Task: estimate the B3LYP-D4/C-PCM result for the second transition state in the aqueous cleavage of the Si-H bond of Si(SiH3)2F-H (a cluster model of silicon) by water (3 further explicit waters, in pure water, associative path; at this point: Si-H breaks and H transfer).
Answer: distance between the central Si and the leaving H 1.829 Å and modulus of the imaginary frequency ωi 919 cm^-1

Task: estimate the ωB97X-D3(BJ) result for gaseous SiH2I⁻ (singlet, anion of: iodosilyl radical).
Answer: Si–H distance (center to ligand) 1.530 Å, Si–I interatomic distance 2.624 Å, angle subtended at Si by two H atoms 93 degrees and hydrogen–silicon–iodine angle 93 degrees

Q: What does B3LYP-D4/C-PCM give for the second transition state in the aqueous cleavage of the Si-H bond of SiH(GeH3)F-H (a cluster model of SiGe) by HF (3 further explicit waters, etchant at 1 mol/L, associative path; at this point: Si-H breaks and H transfer)?
A: The distance between the central Si and the leaving H is 1.756 Å and the modulus of the imaginary frequency ωi is 956 cm^-1.

Q: What does B3LYP-D4/C-PCM give for the second intermediate in the aqueous cleavage of the Si-H bond of Si(GeH3)(OH)2-H (a cluster model of SiGe) by F⁻ (3 further explicit waters, etchant at 1 mol/L, associative path; at this point: with the bond broken and a new group on the center)?
A: The distance between the central Si and the leaving H is 3.425 Å, the Si–F bond distance (new bond) is 1.632 Å and the angle between the newly formed bond and the leaving-group bond is 135 degrees.

Q: What does ωB97X-D3(BJ) give for the insertion reaction SiH3N(CH3)2 + SiCl2 → CH3N(CH3)SiH2SiHCl2 in the gas phase?
A: The internuclear separation of the reacting Si–H bond in the first reactant is 1.49 Å, the Mayer bond order in reactant 1 of the Si–H bond involved in the reaction is 0.95 and the Hirshfeld charge of Si in the first reactant is 0.34 e.

Task: estimate the ωB97X-D3(BJ) result for the gas-phase protolysis SiH3N(CH3)2 + HCOOH → SiH2(N(CH3)2)(OCHO) + H2.
Answer: internuclear separation of the reacting Si–H bond in the first reactant 1.49 Å, Mayer bond order in reactant 1 of the Si–H bond involved in the reaction 0.95, Hirshfeld charge of Si in the first reactant 0.34 e, H–O interatomic distance for the bond undergoing reaction in the second reactant 0.97 Å and Mayer bond index for the H-O bond that reacts in the second reactant 0.95

Task: estimate the B3LYP-D4/C-PCM result for the second transition state in the aqueous cleavage of the Si-H bond of Si(OH)F2-H by F⁻ (3 further explicit waters, etchant at 1 mol/L, associative path; at this point: Si-O forms, Si-H breaks and 3 H transfers).
Answer: distance between the central Si and the leaving H 1.635 Å, modulus of the imaginary frequency ωi 622 cm^-1, d(Si–O) of the forming bond 1.767 Å and attack angle relative to the bond to the leaving group 91 degrees

Task: estimate the B3LYP-D4/C-PCM result for the intermediate in the aqueous oxidation of the Si-H bond of SiH(GeH3)2-H (a cluster model of SiGe) by H2O2 (3 further explicit waters, etchant at 1 mol/L, multistep oxidation; at this point: adduct).
Answer: distance between the central Si and the leaving H 1.544 Å, Si–O bond distance (new bond) 2.059 Å and angle between the newly formed bond and the leaving-group bond 175 degrees

Task: estimate the B3LYP-D4/C-PCM result for the first transition state in the aqueous oxidation of the Si-H bond of Si(SiH3)(OH)2-H (a cluster model of silicon) by peracetic acid (3 further explicit waters, etchant at 1 mol/L, multistep oxidation; at this point: Si-O forms and 3 H transfers).
Answer: distance between the central Si and the leaving H 1.492 Å, modulus of the imaginary frequency ωi 533 cm^-1, d(Si–O) of the forming bond 2.014 Å and attack angle relative to the bond to the leaving group 75 degrees

Q: What does B3LYP-D4/C-PCM give for the second transition state in the aqueous cleavage of the Si-H bond of SiH(SiH3)2-H (a cluster model of silicon) by water (helped by ethylenediamine) (3 further explicit waters, etchant at 1 mol/L, associative path; at this point: Si-H breaks and H transfer)?
A: The distance between the central Si and the leaving H is 1.982 Å and the modulus of the imaginary frequency ωi is 1141 cm^-1.

Task: estimate the B3LYP-D4/C-PCM result for the second transition state in the aqueous cleavage of the Si-H bond of Si(SiH3)(PH2)(OH)-H (a cluster model of silicon with phosphorus) by HF (3 further explicit waters, etchant at 1 mol/L, associative path; at this point: Si-H breaks and H transfer).
Answer: distance between the central Si and the leaving H 1.778 Å and modulus of the imaginary frequency ωi 924 cm^-1

Q: What does ωB97X-D3(BJ) give for the pre-reactive complex in the gas-phase insertion reaction of Si2H6 with SiH2 to give Si3H8 (singlet)?
A: The Si–H distance (bond broken in the reaction) is 1.61 Å, the Mayer bond index of the Si-H bond that the reaction cleaves is 0.55, the internuclear distance R(Si–Si) of the bond created by the reaction is 2.54 Å, the Mayer bond index for the Si-Si bond formed by the reaction is 0.53, the silicon–hydrogen distance for the bond that the reaction forms is 1.77 Å and the Mayer bond order (MBO) of the Si–H bond created during the reaction is 0.39.

Q: What does ωB97X-D3(BJ) give for the transition structure for gas-phase silyl-group transfer between SiH2I2 and SiH4 to form SiH3SiHI2 and H2 (singlet path)?
A: The Si-H distance (shorter breaking bond) is 1.63 Å, the Si-H Mayer bond order (shorter breaking bond) is 0.57, the Si-H distance (longer breaking bond) is 1.79 Å, the Si-H Mayer bond order (longer breaking bond) is 0.31, the r_Si–Si (bond being formed) is 2.57 Å and the MBO(Si–Si) for the bond being formed is 0.53.

Q: What does B3LYP-D4/C-PCM give for the first transition state in the aqueous oxidation of the Si-H bond of SiH(GeH3)2-H (a cluster model of SiGe) by H2O2 (3 further explicit waters, etchant at 1 mol/L, multistep oxidation; at this point: Si-O forms and 2 H transfers)?
A: The distance between the central Si and the leaving H is 1.492 Å, the modulus of the imaginary frequency ωi is 501 cm^-1, the d(Si–O) of the forming bond is 1.950 Å and the attack angle relative to the bond to the leaving group is 88 degrees.

Task: estimate the ωB97X-D3(BJ) result for the gas-phase oxidative addition Rh(EtCp)(CO) + SiH4 → RhH(EtCp)(SiH3)(CO).
Answer: separation in the product of the silicon and hydrogen atoms whose bond was cleaved 2.34 Å, Mayer bond order of the broken Si-H bond in the product 0.12, new Rh–Si bond length in the product 2.31 Å, Rh-Si Mayer BO (bond formed, product) 0.88, new Rh–H bond length in the product 1.56 Å and Rh-H Mayer BO (bond formed, product) 0.80

Q: What does ωB97X-D3(BJ) give for the gas-phase insertion SiH2Cl2 + SiF2 → SiHCl2SiHF2?
A: The internuclear separation of the reacting Si–H bond in the first reactant is 1.47 Å, the Mayer bond order in reactant 1 of the Si–H bond involved in the reaction is 0.94 and the Hirshfeld charge of Si in the first reactant is 0.35 e.

Task: estimate the B3LYP-D4/C-PCM result for the intermediate in the aqueous oxidation of the Si-H bond of Si(OH)-H on an edge of a ten-atom cage cut from silicon and capped with H, as on a (100) face (a cluster model of silicon) by H2O2 (3 further explicit waters, etchant at 1 mol/L, multistep oxidation; at this point: adduct).
Answer: distance between the central Si and the leaving H 1.543 Å

Q: What does B3LYP-D4/C-PCM give for the first transition state in the aqueous oxidation of the Si-H bond of Si(OSiH3)(SiH3)(OH)-H (a cluster model of silicon with oxygen) by H2O2 (3 further explicit waters, etchant at 1 mol/L, multistep oxidation; at this point: Si-O forms and H transfer)?
A: The distance between the central Si and the leaving H is 1.484 Å, the modulus of the imaginary frequency ωi is 486 cm^-1, the d(Si–O) of the forming bond is 1.964 Å and the attack angle relative to the bond to the leaving group is 85 degrees.

Task: estimate the ωB97X-D3(BJ) result for the gas-phase ligand exchange SiH3N(CH3)2 + AlH(CH3)2 → SiH4 + Al(N(CH3)2)(CH3)2.
Answer: newly formed Si–H bond distance in product 1 1.48 Å, Mayer bond order of the new Si-H bond in the first product 0.96, Hirshfeld atomic charge of silicon in product 1 0.29 e, Al-N distance (new bond, second product) 1.78 Å, Mayer bond order (MBO) of the newly formed Al–N bond in the second product 1.14 and Hirshfeld charge of the aluminum atom in the second product 0.57 e

Q: What does ωB97X-D3(BJ) give for gaseous SiH2(CO)⁺ (doublet, cation of: carbonyldihydridosilicon)?
A: The Si–H distance (center to ligand) is 1.472 Å, the Si–C interatomic distance is 1.943 Å, the carbon–silicon–hydrogen angle is 102 degrees and the angle subtended at Si by two H atoms is 123 degrees.

Q: What does B3LYP-D4/C-PCM give for the first transition state in the aqueous cleavage of the Si-H bond of Si(OSiH3)2(SiH3)-H (a cluster model of silicon's native oxide) by HF2⁻ (3 further explicit waters, etchant at 1 mol/L, associative path; at this point: Si-O forms and H transfer)?
A: The distance between the central Si and the leaving H is 1.478 Å, the modulus of the imaginary frequency ωi is 162 cm^-1, the d(Si–O) of the forming bond is 2.082 Å and the attack angle relative to the bond to the leaving group is 80 degrees.

Q: What does ωB97X-D3(BJ) give for gaseous SiH2BrI (name: bromoiodosilane)?
A: The Si–H distance (center to ligand) is 1.472 Å, the Si–Br interatomic distance is 2.203 Å, the Si–I interatomic distance is 2.407 Å, the bromine–silicon–hydrogen angle is 108 degrees, the bromine–silicon–iodine angle is 110 degrees and the angle subtended at Si by two H atoms is 112 degrees.

Task: estimate the B3LYP-D4/C-PCM result for the intermediate in the aqueous oxidation of the Si-H bond of Si(OSiH3)2(SiH3)-H (a cluster model of silicon's native oxide) by H2O2 (3 further explicit waters, etchant at 1 mol/L, multistep oxidation; at this point: adduct).
Answer: distance between the central Si and the leaving H 1.486 Å

Q: What does ωB97X-D3(BJ) give for the transition state of the gas-phase abstraction SiH3N(CH3)2 + H → SiH2N(CH3)2 + H2 (doublet path)?
A: The length of the Si-H bond being cleaved is 1.58 Å, the Si–H Mayer BO (bond being broken) is 0.75, the r_H–H (bond being formed) is 1.25 Å and the MBO(H–H) for the bond being formed is 0.16.